Calculated properties

1. amorphous InGaZnO4 (cooled at 3 K/ps), O atom (bonded to 1 In, 1 Ga and 2 Zn; 2.56 Å from the defect) at an O vacancy (charge +2; the missing O was bonded to 2 Ga and 2 Zn; nearest metals Ga at 2.1 Å, Zn at 2.2 Å, Zn at 2.3 Å, Ga at 2.3 Å and In at 3.4 Å): DFT-r2SCAN (remark: such values missed their lab check; a learned potential made the glass) quadrupole coupling C_Q of ¹⁷O -3.90 MHz, field-gradient asymmetry η 0.78